Calculated properties

compound & symmetry & theory & remark & result \\
\hline
Ni3InGa2 & #191 & r²SCAN & - & incompressibility 134 GPa \\
BaSrZnTeO6 & #148 & r²SCAN+rVV10 & - & G-modulus 52 GPa; tensile modulus 136 GPa \\
EuLu6ZrMo12O48 & #1 & HSE06 & - & calculated energy band gap 0.8 eV \\
NpMo6S8 (11-20) surface & #148 & RPBE & on (11−20), C next to Mo, O to Np & E_ads(dissociated CO2, adjacent fragments, RPBE) -0.28 eV \\
ZrZnIn & P63/mmc & r²SCAN & - & formation enthalpy -0.4 eV atom⁻¹ \\
LiY4AlSi2 & #140 & r²SCAN & - & volume per atom 24 Å³/atom \\
magnesium aluminium oxide (MgAl2O4) & #91 & G0W0@r²SCAN & - & smallest direct bandgap in single-shot GW (G₀W₀) with spin–orbit effects 8.70 eV; lowest direct bandgap relative to the fundamental bandgap (one-shot GW with spin-orbit interaction) 0.00 eV \\
Mn2Pt5Cd3 & #123 & r²SCAN & - & net spin moment 0.0 Bohr magnetons per atom \\